[r2SCAN-L] MgZnCuInS4 (space group I-4): mixing enthalpy with respect to I-42m Mg2CuInS4 and I-42m Zn2CuInS4 = 1.444 meV atom⁻¹